clean Cu(111), (cyclopentadienyl)tris(dimethylamido)hafnium adsorbed on a full inhibitor layer of pivalic acid (bound by tBuCOOH → C5H9O2* + ½ H2; 3.4 per nm²), less one molecule per cell,, surface cell area 1.48 nm² by r2SCAN+rVV10 (remark: the inhibitors move aside, over an unknown barrier) => d_min(C_molecule–Cu_surface) 2.66 Å, z(Hf, precursor) − z(top heavy atom, undisturbed layer) 0.2 Å, net Bader charge on the adsorbed molecule 0.08 e